Computed values

amorphous In-Ga-Zn-O (In:Ga:Zn = 1:4:1), Ga atom (bonded to 4 O at 1.81 to 1.92 Å) (the higher in coupling of 2 such), pristine structure from quench run 7 by LAK on r2SCAN geometries (remark: such values missed their lab check; a learned potential made the glass) => quadrupole coupling C_Q of ⁷¹Ga 15.6 MHz